DFT results

Task: estimate the r²SCAN result for the Se_{O} defect (3-fold site) in MgNi₄O₈ (R-3m, #166) (1 in 16) (remark: not the ground state).
Answer: lattice constant a 5.734 Å, lattice constant c 14.48 Å, mean distance from the doped site to its 3 nearest neighbours 2.296 Å and change in volume per atom 2.375 %

Q: What does HSE give for the v_{O}⁰ defect (site 1 of 3) in Al₄BaO₈Sr (Imm2, #44) (28-atom cell)?
A: The calculated widest gap near the Fermi level is 4.259 eV and the calculated gap between filled and empty levels is 4.259 eV.

Task: estimate the r²SCAN result for LaSr₂Te₃ (P-3m1, #164).
Answer: density of states within about 0.2 eV of the Fermi level 0.355 states/eV per atom

Q: What does TASK give for an Al₂Cs₂P₂S(010) slab (C2/m, #12) (4.0 Å film)?
A: The ionization potential is 3.27 eV.

Q: What does LDA give for a Cu₂MgSe₃SiTe(010) slab (Cm, #8) (4.1 Å film)?
A: The calculated band gap is 1.50 eV.

Q: What does r²SCAN give for the P_{Cu}⁰ defect in CuPZr₄ (P4/mcc, #124) (24-atom cell)?
A: The mean outward shift of the defect site's first shell of neighbours is -0.014 Å and the largest shift of a host atom is 0.039 Å.

Task: estimate the HSE result for S substituting for Br in a sheet of LaBrI2 (1 in 8).
Answer: calculated widest gap near the Fermi level 2.162 eV, calculated gap between filled and empty levels 1.427 eV and net spin moment of the cell 1 μB

Q: What does PBEsol+DMFT give for HfMoPt4Si6 (Pm)?
A: The largest lasting moment of a d shell in the paramagnet is 0.000 μB and the largest instantaneous moment of a d shell is 1.687 μB.

Task: estimate the WC result for an AgCu₂Sb₂Sr(10-10) slab (P-3m1, #164) (3.8 Å film) (remark: doubtful).
Answer: work function 4.02 eV

Task: estimate the r²SCAN result for Zr2TiSi2 (P4/mbm).
Answer: volume 17.7 Å³ per atom

Task: estimate the HSE result for a (001) film of ZrTiSn (about 8 Å thick (on the ordered crystal's own axes), with Si for the outermost Sn).
Answer: calculated band gap 0.00 eV

Q: What does HSE give for an ordered Zr₀.₅Ti₀.₅B₂(11-20) slab (P6/mmm, #191) (9.3 Å film)?
A: The calculated band gap is 0.00 eV.

Q: What does HSE give for an Al₂HfPd₄Ti(11-20) slab (P-6m2, #187) (8.4 Å film)?
A: The work function is 4.45 eV.

Q: What does r2SCAN+rVV10 give for O substituting for B in YFeCo3B (P6/mmm) (1 in 6) (remark: doubtful: it includes the strain energy of another functional's geometry)?
A: The substitution energy is -0.04 eV.

Q: What does BEEF-vdW give for Al₃PtTaTi (P6₃mc, #186)?
A: The volume is 15.7 Å³ per atom.

Q: What does SevenNet-l3i5 (machine-learned potential) give for Cs₂GePbSnTe₄ (Cm, #8)?
A: The energy of formation is -0.58 eV per atom.

Q: What does HSE06+D3 give for an atomically thin sheet of BiGaSb₂Te₆ (Cm, #8) (2 layers)?
A: The ionization potential is 5.10 eV.

Task: estimate the r²SCAN result for the N_{O} defect (site 2 of 2) in Cl₃H₄KMnO₂ (P-1, #2) (1 in 8).
Answer: net spin moment of the cell 19 μB and largest spin moment on one atom 4.408 μB

Q: What does AM05 give for a B₂Ta₂W(100) slab (P4/mbm, #127) (12.1 Å film)?
A: The calculated band gap is 0.00 eV.

Task: estimate the HISS result for a sheet of ZrSSe (P2/m) (2 layers).
Answer: electron affinity 5.23 eV

Task: estimate the HSE result for a Nb₆Ti₂Zr(010) slab (C2/m, #12) (6.9 Å film).
Answer: calculated band gap 0.00 eV

Q: What does r²SCAN give for a La₂Sb(100) slab (I4/mmm, #139) (6.9 Å film)?
A: The mean distance to the nearest neighbour is 3.299 Å, the distance between the film's outermost nuclei is 5.895 Å and the shortest distance between two atoms is 3.258 Å.

Task: estimate the GGA-PBEsol result for the (11-20) surface of Ta3C2 (R-3m) (9.4 Å film).
Answer: work function 3.74 eV

Q: What does LDA give for the (101) surface of LaNi4Si2 (I4/mcm) (10.3 Å film)?
A: The density of states within about 0.2 eV of the Fermi level is 0.710 states/eV per atom.

Q: What does vdW-DF-cx give for an AlBaHSn(11-20) slab (P3m1, #156) (11.4 Å film)?
A: The electron affinity is 3.44 eV.

Task: estimate the vdW-DF result for the Bi_{Sn} defect in CaSnSr₂Te₄ (P2/m, #10) (1 in 4) (remark: doubtful: it includes the strain energy of another functional's geometry).
Answer: substitution energy 1.47 eV

Q: What does LDA give for AlCaGePt₂ (P4/nmm, #129)?
A: The calculated band gap is 0.00 eV.

Task: estimate the GGA-PBEsol result for TiRhAs (F-43m).
Answer: static permittivity 26.2

Task: estimate the r2SCAN+D3(BJ) result for an atomically thin sheet of NbTe₆Ti₂ (C2/m, #12) (2 layers).
Answer: cleavage energy 0.41 J/m²

Q: What does GGA-PBEsol give for Sb substituting for Ir in ZnIrF6 (R-3) (1 in 4)?
A: The density of states within about 0.4 eV of the Fermi level is 0.507 states/eV per atom, the spin polarisation near the Fermi level is -41.10 %, the net spin moment of the cell is 2 μB and the largest spin moment on one atom is 0.378 μB.

Q: What does N12 give for a slab cut parallel to the (010) plane of Co₃O₆Rb (about 13 Å thick (on the ordered crystal's own axes), with Ir for the outermost Co)?
A: The net moment is 0.20 μB per atom.

Task: estimate the vdW-DF2 result for an AuBiCa₂(110) slab (Fm-3m, #225) (5.3 Å film).
Answer: ionization potential 3.67 eV